Calculated properties

Within DFT-PBEsol, B migration along the Σ5 (210)[001] symmetric tilt grain boundary in fcc Cu (remark: the same calculation in r2SCAN missed its lab check; may depend on the cell's width) is found to have a B interstitial migration barrier along [1$\bar{2}$0] of 1.54 eV.